Formula, Space group, Theory, Result
VRuRhAl, F-43m, r2SCAN, interband ε2 (0.5 eV) 46; interband ε2 (0.75 eV) 23; interband ε2 (1 eV) 25; interband ε2 (1.25 eV) 27; interband ε2 (1.5 eV) 29; interband ε2 (2 eV) 33
Ta4Ir5Ga, "Pmmm, #47", r2SCAN, interband ε2 (3 eV) 23; interband ε2 (5 eV) 14
TiMo2Ge6, C222, r2SCAN, interband ε2 (0.5 eV) 48; interband ε2 (0.75 eV) 35; interband ε2 (1 eV) 19; interband ε2 (1.25 eV) 24; interband ε2 (1.5 eV) 30; interband ε2 (2 eV) 30
SrLaRh, P3m1, r²SCAN+rVV10, interband ε2 (0.5 eV) 60; interband ε2 (0.75 eV) 34; interband ε2 (1 eV) 26; interband ε2 (1.25 eV) 19; interband ε2 (1.5 eV) 16; interband ε2 (2 eV) 14
Ba4Au3Al, "Pmm2, #25", r2SCAN, interband ε2 (3 eV) 5.6; interband ε2 (5 eV) 5.7
BaMgPt, P4/nmm, r2SCAN, interband ε2 (0.5 eV) 33; interband ε2 (0.75 eV) 31; interband ε2 (1 eV) 43; interband ε2 (1.25 eV) 33; interband ε2 (1.5 eV) 19; interband ε2 (2 eV) 11
Y5Bi, "Cmmm, #65", r2SCAN, interband ε2 (0.5 eV) 49; interband ε2 (0.75 eV) 43; interband ε2 (1 eV) 36; interband ε2 (1.25 eV) 27; interband ε2 (1.5 eV) 23; interband ε2 (2 eV) 14
TiTaNb2Mo, "P21/m, #11", r2SCAN, interband ε2 (3 eV) 20; interband ε2 (5 eV) 16